Calculated properties

When BaNi₂P₂ [I4/mmm] (pressurized to 4.5 GPa) is calculated with optPBE-vdW, the wavenumber of the lowest-lying optical phonon at the Brillouin zone centre (negative if imaginary) is 106.2 cm-1. When ZrSn₂S₂Se₄ [P3m1] (+2.4% [0001] uniaxial strain, lateral dimensions fixed) is calculated with r2SCAN+D3(BJ), the wavenumber of the lowest-lying optical phonon at the Brillouin zone centre (negative if imaginary) is 16.88 cm-1. We ran PBEsol on Sc3Pd2Mg [P4/mmm] and found that its wavenumber of the lowest-lying optical phonon at the Brillouin zone centre (negative if imaginary) is 81.28 cm-1. We ran BEEF-vdW on Ti₄C₃N [Pm3̄m] and found that its wavenumber of the lowest-lying optical phonon at the Brillouin zone centre (negative if imaginary) is 281.5 cm-1. We ran PBEsol on BeCd₄S₂Se₃ [Imm2] and found that its wavenumber of the lowest-lying optical phonon at the Brillouin zone centre (negative if imaginary) is 31.04 cm-1. We ran r2SCAN on ZnAg₃ [Pm3̄m] and found that its wavenumber of the lowest-lying optical phonon at the Brillouin zone centre (negative if imaginary) is 97.92 cm-1. When CdAsSe₃ [R3̄] (in the unit cell of CdPSe₃) is calculated with r2SCAN+D3(BJ), the wavenumber of the lowest-lying optical phonon at the Brillouin zone centre (negative if imaginary) is 28.90 cm-1. When chalcopyrite CdGeP2 [I-42d] (-1% biaxial strain in the (110) plane) is calculated with MACE-MPA-0 (machine-learned potential), the wavenumber of the lowest-lying optical phonon at the Brillouin zone centre (negative if imaginary) is 55.58 cm-1. We ran PET-OMat-S (machine-learned potential) on CuIr₃ [Cmmm] (uniaxial [100] strain of -1.2%) and found that its wavenumber of the lowest-lying optical phonon at the Brillouin zone centre (negative if imaginary) is 65.91 cm-1. When Cs3Au2I [Immm] (-3% uniaxial strain along [001]) is calculated with HSE06, the wavenumber of the lowest-lying optical phonon at the Brillouin zone centre (negative if imaginary) is 26.17 cm-1. When CdBe₄SSe₄ [I4̄m2] is calculated with PET-MAD-S 1.6 (machine-learned potential), the wavenumber of the lowest-lying optical phonon at the Brillouin zone centre (negative if imaginary) is 52.04 cm-1. We ran PBEsol on Pd₃Au [I4/mmm] ((100) in-plane biaxial strain of -2.25%) and found that its wavenumber of the lowest-lying optical phonon at the Brillouin zone centre (negative if imaginary) is 136.2 cm-1.